Task: estimate the r²SCAN result for hexagonal Al2Mg3Pt3 (space group P6_3/mcm).
Answer: V/N 16.5 Å^3/atom

Task: estimate the r²SCAN result for orthorhombic AgSe3Y4 (space group Cmmm).
Answer: V/N 24.6 Å^3/atom